PbH₃⁺ formation from gas-phase PbH₄ (e⁻ + PbH₄ → PbH₃⁺ + H + 2e⁻) was studied in PBE0-D3(BJ)//ωB97X-D3(BJ) (remark: not checked against measurements), where its thermochemical threshold energy at 0 K equals 10.22 eV.
Within DFT-r2SCAN, asymmetric high-angle Σ27 GB in fcc Cu (35.4°) with (1 4̄ 1) and (1̄1 4̄ 5) terminating planes and interstitial C (site ranked 2 of 65 from the most stable by a learned potential, 1.23 solute atoms per nm²) is found to have a shortest C-Cu distance of 1.98 Å, a Bader charge of the C solute of -1.00 e and a Voronoi volume of the C solute of 8.0 Å³.
rutile TiO₂ with 1 Ti replaced by Ge in a supercell of 8 formula units ((001) film at +2% biaxial strain, space group C2/m, the ideal rutile cell's axes a ≤ b) was studied in DFT (LDA) (remark: the same calculation in PBEsol on the r2SCAN+rVV10 structure missed its lab check), where its optical permittivity along a equals 6.64, its optical permittivity along b equals 6.64 and its optical permittivity along c equals 8.22.
Within r2SCAN+rVV10//rev-vdW-DF2, the reaction Mo(N(CH3)2)* → Mo(CH3NCH2)* + H* on Si-terminated tetragonal MoSi2(112) (remark: the same calculation in rev-vdW-DF2 missed its lab check; the barrier may be too low, as DFT didn't follow the whole path) is found to have an activation barrier from the adsorbed reactant of 0.51 eV.
the gas-phase dissociative electron attachment e⁻ + nBuOH → CH3CH2CH2CH2O + H⁻ (parent molecule: 1-butanol) was studied in r2SCAN-D4//ωB97X-D3(BJ) (remark: not checked against measurements), where its thermochemical threshold energy at 0 K equals 3.44 eV.
Within r2SCAN+rVV10, a Cl atom (in Cl3Hf; bonded to Hf, and to Mo of the surface; one of 2 alike) of the adsorbed product of the step HfCl4 → HfCl3* + Cl* on bare Mo(110) (coverage 0.89 per nm²) (remark: the product may have lower forms) is found to have a bond length Cl-Hf of 2.43 Å, a bond length Cl-Mo (to the surface) of 2.58 Å and a height above the adsorbate-free surface's top heavy atom of 2.7 Å.
Within optB88-vdW//rev-vdW-DF2, the surface reaction Rh(CH₃)(PF₃)₂* + H* ⟶ Rh(PF₃)₂* + CH₄* on the Rh(111) slab (remark: this method puts whole depositions too far uphill) is found to have a reaction energy (each species adsorbed separately) of -0.12 eV.
Within HSE06-D3(BJ)//r2SCAN+rVV10, the reaction Zr(OCH3)3* + F* → Zr vacancy + ZrF(OCH3)3(g) at a top Zr atom (originally bonded to already come out onto the surface, 6.4 Å from its site, and has 6 F) on F-terminated m-ZrO₂(1̄11) (18.0 F nm⁻²) (in a rebuilt form of the surface, 1.33 nm² cell) (remark: not checked against measurements; includes a rearrangement of the surface; the surface has many rebuilt forms, and lower ones may exist; the surface is metastable, as it has a lower form) is found to have a desorption energy of the etch product of 3.23 eV.
Within CCSD(T)//ωB97X-D3(BJ), GeBr⁺ formation from gas-phase GeBr₂ (e⁻ + GeBr₂ → GeBr⁺ + Br + 2e⁻) (remark: not checked against measurements) is found to have a thermochemical threshold energy at 0 K of 10.67 eV.
Within r2SCAN+rVV10, Hf₀.₅Zr₀.₅O₂ with the monoclinic P21/c structure, Tm acceptors on 18.8% of the cation sublattice, O-site vacancies (4.69%) providing charge compensation (stress-free, one quasi-random Hf13Zr13Tm6O61 cell) is found to have a monoclinic angle of 98.7 degrees and a volume per cation site of 35.46 Å³.
(1,3-cyclohexadiene)(p-cymene)ruthenium adsorbed on a full inhibitor layer of bis(dimethylamino)dimethylsilane (bound by SiMe2(NMe2)2 + H* → SiC4H12N* + C2H7N; 2.1 per nm²), less one molecule per cell, on amorphous SiO₂ with 4.1 OH per 100 Å² of surface (1.45 nm² cell, gas at 10 Pa) was studied in transition-state theory on HSE06-D3(BJ)//r2SCAN+rVV10 (remark: not checked against measurements; one patch of a glass that a learned potential made; the reference layer relaxed to a lower form; the slab has a lower form; with estimated vibrations), where its log10 of the equilibrium fractional coverage by the intact molecule, ignoring reactions (250 °C) equals -5.9.
Within r2SCAN + transition-state theory with r2SCAN vibrations, the Zr vacancy on the Al/Zr-terminated (100) surface of L1_2 Zr₃Al (top atoms shifted to the lowest form found in the cut's own cell) (remark: this method missed its lab check on pure metals' adatoms; uses lower magnetic states in which it wasn't relaxed) is found to have a log10 of the defect's own diffusion coefficient in cm²/s at 300 °C of -18.5, a log10 of the surface mass-transport diffusivity δD in cm³/s at 100 °C (stoichiometric crystal) of -55.5, a log10 of the surface mass-transport diffusivity δD in cm³/s at 300 °C (stoichiometric crystal) of -38.9 and a log10 of the surface mass-transport diffusivity δD in cm³/s at 400 °C (stoichiometric crystal) of -34.3.
selenium-substituted ZnO in the wurtzite structure at an anion-site concentration of 2.08% (stress-free, Zn48O47Se cell) was studied in DFT-PBEsol (remark: the same calculation in r2SCAN+rVV10 missed its lab check; the gap is narrow, which makes responses unsure), where its optical permittivity perpendicular to c equals 5.43 and its optical permittivity along c equals 5.48.
the gas-phase dissociative ionization e⁻ + Rh(MeCp) → Rh + MeCp⁺ + 2 e⁻ was studied in ωB97M-V//ωB97X-D3(BJ) (remark: not checked against measurements; a ground state's spin is unsure; an atom's spin-orbit lowering may be too small), where its thermochemical threshold energy at 0 K equals 11.19 eV.
Within DFT-r2SCAN, H_i near the interfaces of HfO₂ with a SiO₂ interlayer on Si(001) (0.7 Å into the Si from interface 1, the upper (001) face of Si against SiO2, bonded to 2 Si at charge +1, bonded to 1 Si at charge -1) (remark: one site in one model; a metastable level in HSE06; the same calculation in HSE06 missed its lab check) is found to have a transition level above valence band of Si (+1/0) of 0.63 eV and a transition level above valence band of Si (0/-1) of 0.68 eV.
an isolated system of one neutral argon atom and one neutral barium atom (lowest electronic state found, the interaction energy over the bare nuclei's repulsion) was studied in scalar-relativistic r2SCAN (remark: not checked against measurements), where its screening function (1.2 Å apart) equals 0.00759, its screening function (1.3 Å apart) equals 0.00583, its screening function (1.4 Å apart) equals 0.00452, its screening function (1.5 Å apart) equals 0.00350, its screening function (1.6 Å apart) equals 0.00269 and its screening function (1.8 Å apart) equals 0.00158.
Within DFT-HSE06, a defect pair of hydrogen in an interstitial position and a nitrogen vacancy defect in β-Si₃N₄ in P6₃/m (charge +1, spin 1/2, on the N site with 3 Si at a mean 1.73 Å, about Cs symmetry, nucleus: Si with 3 N at 1.71 to 1.73 Å, with the most spin) (remark: this charge is never the stable one) is found to have a net spin on the atom (in its Voronoi cell) of 0.211 electrons, a net s spin on the atom (in its PAW sphere) of 0.036 electrons, a net p spin on the atom (in its PAW sphere) of 0.071 electrons and a net d spin on the atom (in its PAW sphere) of 0.012 electrons.
Substitutional nitrogen on the oxygen site in baddeleyite (ZrO₂) (threefold O site, charge -1) was studied in DFT-r2SCAN, where its distance from N to Zr (the nearest Zr) equals 2.00 Å, its stretching force constant between N and Zr (the nearest Zr) equals 11.4 eV/Å², its distance from N to Zr (the 2nd nearest Zr) equals 2.02 Å, its stretching force constant between N and Zr (the 2nd nearest Zr) equals 9.6 eV/Å², its distance from N to Zr (the 3rd nearest Zr) equals 2.10 Å and its stretching force constant between N and Zr (the 3rd nearest Zr) equals 6.0 eV/Å².
Within r2SCAN+rVV10, a surface Ir atom (bonded to 9 Ir, and to C of the adsorbate; 0.1 Å above the adsorbate-free surface's top heavy atom; one of 2 alike) beside intact adsorbed benzene on uncovered (111) face of iridium (coverage 0.98 per nm²) is found to have a shortest bond length Ir-Ir of 2.71 Å, a longest bond length Ir-Ir of 2.76 Å and a bond length Ir-C (to the adsorbate) of 2.19 Å.
Substitutional osmium on the gallium site in Ga1 In1 O4 Zn1 in P2/m (with its cations ordered, in its lowest form at each charge) was studied in DFT-r2SCAN (remark: not checked against measurements), where its relaxation volume (charge +2, Fermi level at the valence band top) equals 10.7 Å³ and its relaxation volume (charge +2, Fermi level at the conduction band bottom) equals 17.0 Å³.
Within a collision-limit estimate on ωB97M(2)//PBE0-D3(BJ), the gas-phase reaction In(NH2)(NMe2)2 → In(NH2)(NMe2) + NMe2 (remark: not checked against measurements) is found to have a log10 of an upper bound on the high-pressure rate constant in s⁻¹ (200 °C) of -7.7, a log10 of an upper bound on the high-pressure rate constant in s⁻¹ (300 °C) of -3.0 and a log10 of an upper bound on the high-pressure rate constant in s⁻¹ (400 °C) of 0.3.
Within HSE06 ΔSCF on r2SCAN geometries, substitutional platinum on the aluminum site in w-AlN (charge -3, atom: N with 3 Al at 1.79 to 1.80 Å, 2.5 Å from the defect) (remark: such values missed their lab check) is found to have a core-level N 1s binding-energy shift (relative to the perfect crystal) of -2.79 eV.
Within DD-r2SCAN, a substitutional sulfur atom in diamond-cubic Ge in Fd3̄m (net spin 1 μB at charge +1 and 0 μB at charge 0) (remark: it has rearranged away from the named sites) is found to have a mass-weighted displacement ΔQ between the charge states (+1/0) of 7.79 amu^½ Å and a largest displacement of an atom between the charge states (+1/0) of 1.04 Å.
Within DFT-HSE06, the V-for-W substitution in freestanding monolayer 2H-WSe₂ (remark: a hybrid suits the metal reservoir poorly; not checked against measurements) is found to have a formation energy when neutral (from bcc V and bcc W) of -0.21 eV.
Within PBE0-D3(BJ), the gas-phase reaction As(NEt2)3 + NH3 → As(NH2)(NEt2)2 + HNEt2 (remark: not checked against measurements) is found to have a reaction enthalpy at 298 K of 2.6 kJ/mol and a reaction entropy at 298 K and 1 bar of 45 J/(mol K).
Within HSE06 on r2SCAN+rVV10 geometries, the polar Pca2₁ phase of ZrO₂ with 6.25 cat.% Sc and compensating vacancies on 1.56% of O sites ((001) film at +2% biaxial strain, one quasi-random Zr30Sc2O63 cell, uniform polarization reversal with oxygen crossing the cation planes, through Pbcm) (remark: not checked against measurements) is found to have a switching barrier of 177.2 meV per formula unit.
An O atom (bonded to 4 In at 2.13 to 2.33 Å) in amorphous indium gallium zinc oxide with an atomic ratio of In:Ga:Zn = 4:1:1 (defect-free, quenched sample 4) was studied in DFT-r2SCAN (remark: such values missed their lab check; a learned potential made the glass), where its quadrupole coupling C_Q of ¹⁷O equals 2.11 MHz and its field-gradient asymmetry η equals 0.77.
lone Ca atom on a substrate-free pristine 1T-SnS₂ single layer was studied in RPBE on r2SCAN+rVV10 geometries (remark: not checked against measurements; a trap on the path costs more to leave), where its barrier to pass through the sheet from where it lands equals 1.53 eV.
Within CCSD(T)//ωB97X-D3(BJ), the reaction Au(PF₃)(g) + e⁻ → Au⁺(g) + PF₃(g) + 2e⁻ (remark: not checked against measurements) is found to have a thermochemical threshold energy at 0 K of 9.91 eV.
Oxygen in an interstitial position in Al2 Pt1 in Fm3̄m (under 1 bar each of H2O and H2, if no compound forms) was studied in DFT-r2SCAN (remark: not checked against measurements; a lower, broken-up form of the interstitial isn't counted), where its log10 of the solubility in O atoms per host atom (100 °C) equals -9.0, its log10 of the solubility in O atoms per host atom (400 °C) equals -5.5 and its log10 of the solubility in O atoms per host atom (800 °C) equals -3.7.
Within r2SCAN-D4//ωB97X-D3(BJ), the gas-phase dissociative ionization e⁻ + RuCp(SiH3)(CO) → Ru(SiH3)(CO)⁺ (rearranged) + Cp + 2 e⁻ (remark: not checked against measurements) is found to have a thermochemical threshold energy at 0 K of 11.26 eV.
Within PBE0-D3(BJ)//ωB97X-D3(BJ), NH₂⁻ formation from MoO(NH₂)₂ by gas-phase DEA with loss of neutral MoO(NH₂) (remark: not checked against measurements; a ground state's spin is unsure) is found to have a thermochemical threshold energy at 0 K of 2.89 eV.